crystal, case, theory, result
gas-phase proton-transfer reaction Ta(NH2)I4 + NH3 → Ta(NH2)2I3 + HI, -, ωB97X-D3(BJ), "transition-state entropy at 298 K and 1 bar (relative to the separated reactants, singlet path, step 2 of 2) -147.9 J/(mol K); zero-point contribution to the transition-state enthalpy (relative to the separated reactants, singlet path, step 2 of 2) -9.2 kJ/mol"
gas-phase ligand exchange Ru(CH2CHCH2)2(cod) + SiH3N(CH3)2 → Ru(CH2CHCH2)(N(CH3)2)(cod) + SiH3CH2CHCH2, "cod: 1,5-cyclooctadiene", ωB97X-D3(BJ), "transition-state entropy at 298 K and 1 bar (relative to the separated reactants, singlet path) -214.4 J/(mol K); zero-point contribution to the transition-state enthalpy (relative to the separated reactants, singlet path) 8.4 kJ/mol"
"RuCl2(CO)2 + CH4 → RuH(CH3)Cl2(CO)2 (gas phase, oxidative addition)", -, ωB97X-D3(BJ), "transition-state entropy at 298 K and 1 bar (relative to the separated reactants, singlet path, step 2 of 2) -149.1 J/(mol K); zero-point contribution to the transition-state enthalpy (relative to the separated reactants, singlet path, step 2 of 2) 0.6 kJ/mol"
gas-phase ligand exchange Ru(acac)2(CO)2 + AlCl3 → Ru(acac)Cl(CO)2 + Al(acac)Cl2, acac: acetylacetonate, ωB97X-D3(BJ) (ωB97X-V for some structures), "transition-state entropy at 298 K and 1 bar (relative to the separated reactants, singlet path, step 1 of 2) -186.9 J/(mol K); zero-point contribution to the transition-state enthalpy (relative to the separated reactants, singlet path, step 1 of 2) 0.3 kJ/mol"
vapor-phase conversion of TaI5 to Ta(CH3N(CH3)NH)I4 by protonolysis with (CH3)2NNH2 (byproduct HI), -, ωB97X-D3(BJ), "transition-state entropy at 298 K and 1 bar (relative to the separated reactants, singlet path, step 1 of 2) -191.6 J/(mol K); zero-point contribution to the transition-state enthalpy (relative to the separated reactants, singlet path, step 1 of 2) 2.7 kJ/mol"
the gas-phase ligand exchange PtCl2(CO)2 + GeH4 → PtHCl(CO)2 + GeH3Cl, -, ωB97X-D3(BJ), "transition-state entropy at 298 K and 1 bar (relative to the separated reactants, singlet path, step 2 of 2) -129.5 J/(mol K); zero-point contribution to the transition-state enthalpy (relative to the separated reactants, singlet path, step 2 of 2) 3.3 kJ/mol"